* Sb3Se2 (#166): DFT-LDA density of states within about 0.4 eV of the Fermi level 0.521 states/eV per atom
* BiCuBaSe3 (#2), substitutional Co impurity at the Cu site, 1 of 6 replaced: r2SCAN meta-GGA substitution energy 0.6 eV
* Ga5N4P (R3m), neutral Ga interstitial, 30-atom cell, from the pure elements: PET-MAD-S 1.6 (machine-learned potential) formation energy 4.5 eV
* NiP2 (Pnnm), Ag substituting for Ni, 12.5% Ag: BEEF-vdW density of states within about 0.4 eV of the Fermi level 0.319 states/eV per atom
* namansilite (MnNaSi2O6), neutral Mn vacancy, 40-atom simulation cell, with respect to the elemental phases: r2SCAN meta-GGA formation energy 7.0 eV
* W3NbCN3 (#8), substitutional Sb impurity at the W site (next to 1 C and 5 N), 1 of 9 replaced: DFT (PBEsol) density of states within about 0.4 eV of the Fermi level 0.364 states/eV per atom
* MoTa3 (#12): HSE06 hybrid DFT (remark: doubtful: it includes the strain energy of another functional's geometry) formation energy -0.1 eV/atom
* FeNbSe2 (#14), nanosheet, 1L: HSE06+D3(BJ) density of states within about 0.2 eV of the Fermi level 0.079 states/eV per atom, spin polarisation near the Fermi level 4.45 %, largest spin moment on one atom 2.906 μB
* Ga2Pd2LaBa, (11-20) slab, with a thickness of about 9 Å: WC work function 2.5 eV
* Al2AsSb (P3m1), neutral Sb vacancy (site 1 of 2), 32-atom cell: r²SCAN+D3(BJ)-ATM (remark: doubtful) net spin moment of the cell 0.902 μB
* Zn3Cd2MgTe6 (#6), neutral Te vacancy (site 4 of 6), 24-atom simulation cell, with respect to the elemental phases: DFT (PBEsol) formation energy 2.5 eV
* Pb3S2Se (010) (#11), 4.2 Å thick layer: DFT (PBEsol) ionization potential 4.8 eV